Computed values

Cu2Bi2LaO4Se2 (I4/mmm) / r²SCAN+rVV10 / C11: 148 GPa / C12: 72.3 GPa / C13: 39.5 GPa / C33: 86.0 GPa / C44: 29.6 GPa / C66: 56.7 GPa
ScPt5 (Cmmm) / r²SCAN / C11: 299 GPa / C12: 189 GPa / C13: 202 GPa / C22: 316 GPa / C23: 184 GPa / C33: 315 GPa
Sn2CaBa3O6 (P-3m1) / r²SCAN / C11: 124 GPa / C12: 42.1 GPa / C13: 32.8 GPa / C33: 140 GPa / C44: 27.2 GPa / C14: -6.0 GPa
AuCu7 (Fm-3m) / r²SCAN / C11: 199 GPa / C12: 142 GPa / C44: 82.0 GPa